Calculated properties

crystal	case	method	remark	bulk modulus K (VRH) [GPa]	modulus of rigidity (Hill average) [GPa]
vacancy-compensated B-doped Pca2₁ ZrO₂, B on 12.5% of cation sites and vacancies on 3.12% of O sites	relaxed lattice parameters and positions (zero stress), one Zr₂₈B₄O₆₂ SQS, no configurational averaging	r2SCAN+rVV10	not checked against measurements; the polar phase is strongly distorted	170	76
vacancy-compensated Fe-doped Pca2₁ ZrO₂, Fe on 6.25% of cation sites and vacancies on 1.56% of O sites	relaxed lattice parameters and positions (zero stress), one Zr₃₀Fe₂O₆₃ SQS, no configurational averaging	DFT (LDA)	not checked against measurements	218	96
monoclinic P21/c HfO₂ with 12.5% cation-site Al doping and 3.12% of O sites vacant for charge compensation	relaxed lattice parameters and positions (zero stress), one Hf₂₈Al₄O₆₂ SQS, no configurational averaging	r2SCAN+rVV10	not checked against measurements	175	95
vacancy-compensated Ca-doped Pca2₁ HfO₂, Ca on 6.25% of cation sites and vacancies on 3.12% of O sites	relaxed lattice parameters and positions (zero stress), one Hf₃₀Ca₂O₆₂ SQS, no configurational averaging	hybrid DFT (HSE06)	not checked against measurements	205	103
ZrO₂ in the polar orthorhombic phase (space group Pca2_1, No. 29) with uncompensated V_O on 6.25% of O sites	unstrained Zr₃₂O₆₀ supercell	DFT (LDA)	not checked against measurements	195	101
Pca21-phase ZrO₂ doped with 12.5% Gd and 6.25% Ti (cation-site basis) and containing 3.12% compensating O vacancies (O-site basis)	relaxed lattice parameters and positions (zero stress), one Zr₂₆Gd₄Ti₂O₆₂ SQS, no configurational averaging	DFT (LDA)	not checked against measurements; the polar phase is strongly distorted	212	87
polar orthorhombic (Pca21) ZrO₂ with Y on 3.12% of the cation sites and F on 1.56% of the anion sites	relaxed lattice parameters and positions (zero stress), one Zr₃₁YO₆₃F SQS, no configurational averaging	DFT (r2SCAN)	not checked against measurements	203	104
Pca21-phase ZrO₂ doped with 3.12% Al and 3.12% Y (cation-site basis) and containing 1.56% compensating O vacancies (O-site basis)	relaxed lattice parameters and positions (zero stress), one Zr₃₀AlYO₆₃ SQS, no configurational averaging	DFT (LDA)	not checked against measurements	213	99
polar orthorhombic (Pca21) HfO2 with Ce on 12.5% of the cation sites, with the dopants filling adjacent cation planes in turn, normal to the polar phase's c axis	stress-free, Hf28Ce4O64 cell	DFT (LDA)	not checked against measurements	233	108
Pca21-phase Hf₀.₅Zr₀.₅O₂ doped with 3.12% La and 3.12% Ga (cation-site basis) and containing 1.56% compensating O vacancies (O-site basis)	relaxed lattice parameters and positions (zero stress), one Hf₁₅Zr₁₅LaGaO₆₃ SQS, no configurational averaging	r2SCAN+rVV10	not checked against measurements	197	105
polar orthorhombic (Pca21) HfO₂ with Y on 6.25% of the cation sites and F on 3.12% of the anion sites	relaxed lattice parameters and positions (zero stress), one Hf₃₀Y₂O₆₂F₂ SQS, no configurational averaging	r2SCAN+rVV10	not checked against measurements	222	115
vacancy-compensated Cd-doped Pca2₁ Hf₀.₅Zr₀.₅O₂, Cd on 6.25% of cation sites and vacancies on 3.12% of O sites	relaxed lattice parameters and positions (zero stress), one Hf₁₅Zr₁₅Cd₂O₆₂ SQS, no configurational averaging	DFT (r2SCAN)	not checked against measurements	204	97
Pca21-phase ZrO₂ doped with 12.5% Gd and 6.25% Si (cation-site basis) and containing 3.12% compensating O vacancies (O-site basis)	relaxed lattice parameters and positions (zero stress), one Zr₂₆Gd₄Si₂O₆₂ SQS, no configurational averaging	DFT (LDA)	not checked against measurements; the polar phase is strongly distorted	196	79
Ge:ZrO₂, tetragonal P42/nmc, 6.25% cation-site substitution, dopants ordered into adjacent cation planes in turn perpendicular to the polar-phase c axis	unstrained Zr₃₀Ge₂O₆₄ supercell	r2SCAN+rVV10	not checked against measurements	193	71
nitrogen-doped polar orthorhombic Hf₀.₅Zr₀.₅O₂ (space group Pca2_1), N on 3.12% of anion sites, compensating V_O on 1.56% of O sites	relaxed lattice parameters and positions (zero stress), one Hf₁₆Zr₁₆O₆₁N₂ SQS, no configurational averaging	DFT (LDA)	not checked against measurements	234	110
tetragonal Hf₀.₅Zr₀.₅O₂ (P42/nmc) whose cation sites are 6.25% Al and 6.25% Y and whose O sites are 3.12% vacant for charge compensation	relaxed lattice parameters and positions (zero stress), one Hf₁₄Zr₁₄Al₂Y₂O₆₂ SQS, no configurational averaging	r2SCAN+rVV10	not checked against measurements; the tetragonal cell is distorted, and is tetragonal only on average	211	84
polar orthorhombic (Pca21) Hf0.5Zr0.5O2 with In on 12.5% of the cation sites and Nb on 12.5% of the cation sites	stress-free, one quasi-random Hf12Zr12In4Nb4O64 cell	DFT (LDA)	not checked against measurements	211	106
polar orthorhombic (Pca21) ZrO2 with Ga on 3.12% of the cation sites and Ta on 3.12% of the cation sites	stress-free, one quasi-random Zr30GaTaO64 cell	DFT (r2SCAN)	not checked against measurements	194	101
tetragonal ZrO₂:Mg,Mo (P42/nmc, 3.12% Mg and 3.12% Mo relative to all cations)	relaxed lattice parameters and positions (zero stress), one Zr₃₀MgMoO₆₄ SQS, no configurational averaging	r2SCAN+rVV10	not checked against measurements	190	66
P21/c ZrO₂ with 3.12% of the cations replaced by Sr and 3.12% by Mo	relaxed lattice parameters and positions (zero stress), one Zr₃₀SrMoO₆₄ SQS, no configurational averaging	r2SCAN+rVV10	not checked against measurements	155	89
Pca21-phase ZrO₂ doped with 6.25% Al and 6.25% Y (cation-site basis) and containing 3.12% compensating O vacancies (O-site basis)	relaxed lattice parameters and positions (zero stress), one Zr₂₈Al₂Y₂O₆₂ SQS, no configurational averaging	DFT (LDA)	not checked against measurements; a more distorted form of the stress-free polar phase is lower	200	87
polar orthorhombic (Pca21) ZrO2 with Ge on 3.12% of the cation sites and uncompensated vacancies on 3.12% of the O sites	stress-free, one quasi-random Zr31GeO62 cell	r2SCAN+rVV10	not checked against measurements	194	99
vacancy-compensated Tb-doped Pca2₁ Hf₀.₅Zr₀.₅O₂, Tb on 12.5% of cation sites and vacancies on 3.12% of O sites	relaxed lattice parameters and positions (zero stress), one Hf₁₄Zr₁₄Tb₄O₆₂ SQS, no configurational averaging	DFT-PBEsol	not checked against measurements	201	85
Pca2₁ ZrO₂ with 6.25% Sr on cation sites and compensating vacancies on 3.12% of O sites, dopants filling adjacent cation planes perpendicular to the b axis in turn	unstrained Zr₃₀Sr₂O₆₂ supercell	DFT-PBEsol	not checked against measurements	187	88
polar orthorhombic (Pca21) ZrO₂ with Al on 12.5% of the cation sites and F on 6.25% of the anion sites	relaxed lattice parameters and positions (zero stress), one Zr₂₈Al₄O₆₀F₄ SQS, no configurational averaging	DFT (LDA)	not checked against measurements; the polar phase is strongly distorted; a more distorted form of the stress-free polar phase is lower; uncertain, as one strain is very soft	170	79
polar orthorhombic (Pca21) Hf0.5Zr0.5O2 with Ta on 6.25% of the cation sites and N on 3.12% of the anion sites	stress-free, one quasi-random Hf15Zr15Ta2O62N2 cell	DFT (r2SCAN)	not checked against measurements	213	112
Pca21-phase Hf₀.₅Zr₀.₅O₂ doped with 12.5% Gd and 6.25% Ti (cation-site basis) and containing 3.12% compensating O vacancies (O-site basis)	relaxed lattice parameters and positions (zero stress), one Hf₁₃Zr₁₃Gd₄Ti₂O₆₂ SQS, no configurational averaging	DFT (r2SCAN)	not checked against measurements; the polar phase is strongly distorted	204	89
polar orthorhombic (Pca21) Hf0.5Zr0.5O2 with Yb on 12.5% of the cation sites and compensating vacancies on 3.12% of the O sites	stress-free, one quasi-random Hf14Zr14Yb4O62 cell	r2SCAN+rVV10	not checked against measurements	213	92
Pca21-phase HfO₂ doped with 3.12% La and 3.12% Sc (cation-site basis) and containing 1.56% compensating O vacancies (O-site basis)	relaxed lattice parameters and positions (zero stress), one Hf₃₀LaScO₆₃ SQS, no configurational averaging	DFT (LDA)	not checked against measurements	224	112
Pca21-phase Hf₀.₅Zr₀.₅O₂ doped with 12.5% Y and 6.25% Ge (cation-site basis) and containing 3.12% compensating O vacancies (O-site basis)	relaxed lattice parameters and positions (zero stress), one Hf₁₃Zr₁₃Y₄Ge₂O₆₂ SQS, no configurational averaging	DFT-PBEsol	not checked against measurements	185	82
Ce-substituted Pca2₁ Hf₀.₂₅Zr₀.₇₅O₂, 6.25% of cation sites	relaxed lattice parameters and positions (zero stress), one Zr₂₃Hf₇Ce₂O₆₄ SQS, no configurational averaging	r2SCAN+rVV10	not checked against measurements	212	107
Sb-doped tetragonal (P42/nmc) ZrO₂ with Sb on 6.25% of cation sites and compensating vacancies on 1.56% of O sites	relaxed lattice parameters and positions (zero stress), one Zr₃₀Sb₂O₆₃ SQS, no configurational averaging	r2SCAN+rVV10	not checked against measurements; the tetragonal cell is distorted, and is tetragonal only on average	176	64